DFT results

monoclinic silver carbonate, [001], [010] shear strain component = +2.25%
functional: r2SCAN
remark: without LO-TO splitting
highest-frequency Γ mode without LO–TO splitting: 1516 cm-1

In4N3As in Pmm2, no. 25
functional: r2SCAN
remark: without LO-TO splitting
highest-frequency Γ mode without LO–TO splitting: 531 cm-1

La6Te4SO in C2/m, at 2 GPa
functional: r2SCAN
remark: without LO-TO splitting
highest-frequency Γ mode without LO–TO splitting: 269 cm-1

GaGe2Sb in I-42d, no. 122, pressure: 4.5 GPa
functional: MACE-MPA-0 (machine-learned potential)
remark: without LO-TO splitting
highest-frequency Γ mode without LO–TO splitting: 283 cm-1

NiIn2 in Fm-3m, no. 225, +2% (001) biaxial strain, out-of-plane dimension fixed
functional: SevenNet-l3i5 (machine-learned potential)
remark: without LO-TO splitting
highest-frequency Γ mode without LO–TO splitting: 120 cm-1

Sn3InO in Pm-3m, no. 221, +2% (001) biaxial strain, out-of-plane dimension fixed
functional: HSE06
remark: without LO-TO splitting
highest-frequency Γ mode without LO–TO splitting: 83 cm-1

CuAg in P6/mmm, no. 191, cell parameters taken from CuIn
functional: r2SCAN
remark: without LO-TO splitting
highest-frequency Γ mode without LO–TO splitting: 187 cm-1

Cd4HgTe5 in R3m, no. 160
functional: Stillinger-Weber (force field)
remark: without LO-TO splitting
highest-frequency Γ mode without LO–TO splitting: 203 cm-1

MgBi2O6 in P4_2/mnm, no. 136
functional: r2SCAN
remark: without LO-TO splitting
highest-frequency Γ mode without LO–TO splitting: 675 cm-1

MgCu2SiS4 in I-42m, +2.25% biaxial strain in the (001) plane, other dimensions held
functional: r2SCAN+D3(BJ)
remark: without LO-TO splitting
highest-frequency Γ mode without LO–TO splitting: 485 cm-1

SrPd3Au2 in P6/mmm, no. 191
functional: PET-OMat-S (machine-learned potential)
remark: without LO-TO splitting
highest-frequency Γ mode without LO–TO splitting: 213 cm-1

W2SiGe3 in C2, no. 5
functional: MACE-MPA-0 (machine-learned potential)
remark: without LO-TO splitting
highest-frequency Γ mode without LO–TO splitting: 265 cm-1

Ti3Mo2Co in P4/mmm
functional: r2SCAN
remark: without LO-TO splitting
highest-frequency Γ mode without LO–TO splitting: 304 cm-1

NbO (niobium monoxide) in Pm-3m, no. 221, uniaxially strained by +1% along [111], zero transverse strain
functional: r2SCAN
remark: without LO-TO splitting
highest-frequency Γ mode without LO–TO splitting: 481 cm-1

CdAt3 in C2
functional: PBEsol
remark: without LO-TO splitting
highest-frequency Γ mode without LO–TO splitting: 137 cm-1

InGeSb in Cm, no. 8, cell parameters taken from InGeBi
functional: HSE06
remark: without LO-TO splitting
highest-frequency Γ mode without LO–TO splitting: 110 cm-1

diamond (carbon), uniaxial strain ∥ [111]: +1.2%
functional: r2SCAN
remark: without LO-TO splitting
highest-frequency Γ mode without LO–TO splitting: 1320 cm-1
experiment: unstrained C (diamond, Fd-3m): highest zone-centre phonon 1332.3 cm⁻¹ (triply degenerate, only first-order mode, Raman)

NaCuZnSnSe4 in I-4, no. 82
functional: SOGGA
remark: without LO-TO splitting
highest-frequency Γ mode without LO–TO splitting: 230 cm-1

B2 CoGa in Pm-3m, no. 221, [001], [110] shear strain component = +6.75%
functional: AM05
remark: without LO-TO splitting
highest-frequency Γ mode without LO–TO splitting: 294 cm-1

Mn2SnS4 in Cmmm, no. 65
functional: PBEsol
remark: without LO-TO splitting
highest-frequency Γ mode without LO–TO splitting: 303 cm-1

TiAuIn2 in P4/mmm, no. 123, uniaxially strained by -3.6% along [001], zero transverse strain
functional: PBEsol
remark: without LO-TO splitting
highest-frequency Γ mode without LO–TO splitting: 246 cm-1

Ta2W2CN3 in P3m1, no. 156
functional: MACE-MPA-0 (machine-learned potential)
remark: without LO-TO splitting
highest-frequency Γ mode without LO–TO splitting: 504 cm-1

Cs3AuCl2 in I4/mmm
functional: PET-MAD-S 1.6+D3(BJ) (machine-learned potential)
remark: without LO-TO splitting
highest-frequency Γ mode without LO–TO splitting: 123 cm-1

Al2CO (aluminum monoxycarbide) in R-3m, no. 166
functional: PBEsol
remark: without LO-TO splitting
highest-frequency Γ mode without LO–TO splitting: 759 cm-1